First-principles data

B1 scandium nitride (-1.5% biaxial strain in the (001) plane) was studied in PET-MAD-S 1.6 (machine-learned potential), where its lowest zone-centre optic mode frequency (negative when imaginary) equals 342.8 cm⁻¹.

Within PET-OMat-S (machine-learned potential), TaRuCN (space group P-6) is found to have a formation enthalpy of 0.10 eV/atom.